DFT results

TiTaMnIr, (110)-oriented film, around 9 angstroms thick, outermost iridium swapped out for cobalt
functional: r2SCAN
remark: doubtful
total magnetic moment per atom: 0.2 μ_B/atom

Fe2CoPt3Ni2 in Pmmm, Al_Fe, 1/8 substitution
functional: PBEsol
density of states N(E) averaged over approximately EF ± 0.4 eV: 0.783 states/eV per atom
spin polarization near the Fermi level: -33.67 %
M_tot per cell: 36.95 Bohr magnetons
largest on-site spin moment: 3.011 Bohr magnetons

SrCuBiSe3 in P21/m, (010) surface, 4.1 Å film
functional: r2SCAN
conduction band minimum below the vacuum level: 3.1 eV

HgSnAs2 in I-42d, neutral Hg-on-As antisite, 32-atom cell
functional: r2SCAN
mean outward relaxation of the nearest neighbours around the defect: 0.184 angstrom
maximum change in position of a host atom: 0.441 angstrom

ZrTi2SnS8 in P3m1, As substituting for S (site 2 of 8), 1 in 24
functional: r²SCAN+rVV10
ΔE_sub: 3.0 eV

Nb4N5(110) surface in I4/m, 9.7 Å thick film
functional: LDA
remark: doubtful: it includes the strain energy of another functional's geometry
surface formation energy: 2.7 J m-2

In3Al2P5 in C2
functional: HSE06
ΔEf: -0.5 eV per atom

X2-Y2SiO5 in C2/c, Sr substituting for Y (6-fold site), 1 in 8
functional: MACE-MPA-0 (machine-learned potential)
ΔE_sub: 3.0 eV

WMoSe2Te2 in P3m1, I_Te (site 2 of 4), 1/12 substitution
functional: r²SCAN+D3(BJ)
a-axis length: 3.412 angstrom
unit cell dimension c: 27.22 angstrom
⟨d⟩ from the doped site to its 3 NNs: 2.762 angstrom
relative change in mean atomic volume: -0.001 %

Sr2SnO4 in Cmce, Ag_Sr, 1/8 substitution
functional: r²SCAN+D3(BJ)
ΔE_sub: 7.2 eV

beta-LaS2(100) surface, 12.1 Å thick film
functional: HSE06
average nearest-neighbor distance ⟨dNN⟩: 2.526 angstrom
distance between the top and bottom atomic planes of the slab: 10.33 angstrom
shortest interatomic distance: 2.073 angstrom

Zn6S5Se in P31m
functional: Stillinger-Weber (force field)
atomic volume: 20 Å^3/atom

CuSn2SeS3 in R-3m, neutral V_S, 28-atom supercell, referenced to the pure elements
functional: LDA
defect formation enthalpy ΔHf: 1.7 eV

BaGa5 in P6/mmm
functional: MACE-MPA-0 (machine-learned potential)
shear modulus (VRH average): 5.81 GPa
aggregate Young's modulus Y (VRH): 16.63 GPa
elastic tensor component C11: 69.08 GPa
elastic tensor component C12: 46.69 GPa
elastic tensor component C13: 20.14 GPa
elastic tensor component C33: 58.71 GPa

AgCu4Sn in F-43m, neutral Ag_Cu, 24-atom supercell, referenced to the pure elements
functional: PBEsol
defect formation enthalpy ΔHf: 0.5 eV

ZrTiSb2 in P21, neutral Zr_Sb (next to 6 Sb, 3 Ti and 4 Zr), 32-atom supercell, referenced to the pure elements
functional: PBEsol
defect formation enthalpy ΔHf: 1.6 eV

PtTa2Te3Se3 in Cm
functional: HSE06
density of states N(E) averaged over approximately EF ± 0.4 eV: 0.160 states/eV per atom

Pb4AsI5 in P-1, neutral Pb-on-I antisite (site 1 of 3), 30-atom cell
functional: r²SCAN+rVV10
remark: doubtful
M_tot per cell: 1 Bohr magnetons
largest on-site spin moment: 0.391 Bohr magnetons

Mg2Sc6N in Fm-3m, neutral Mg_Sc, supercell of 36 atoms
functional: r2SCAN
mean outward relaxation of the nearest neighbours around the defect: -0.009 angstrom
maximum change in position of a host atom: 0.022 angstrom

Pd2Ni2GeSi in P4mm, Au_Ni, 1/8 substitution
functional: MACE-MPA-0 (machine-learned potential)
ΔE_sub: 1.4 eV

FePd2Cu in I4/mmm
functional: HISS
remark: doubtful: the cells may be in different spin or electronic states, so their differences needn't come from the stated change
total magnetic moment per atom: 1.0 μ_B/atom

HfNbSn2S8, neutral V_Sn (site 2 of 2) in a sheet, 36-atom supercell, referenced to the pure elements
functional: PBEsol
defect formation enthalpy ΔHf: 3.8 eV

PdNi5Se8 in I-4m2, neutral V_Se (next to 4 Ni), supercell of 28 atoms
functional: SCAN
density of states N(E) averaged over approximately EF ± 0.4 eV: 0.530 states/eV per atom

Cu2PSe4 in I-42m
functional: HISS
theoretical band-gap energy: 0.0 eV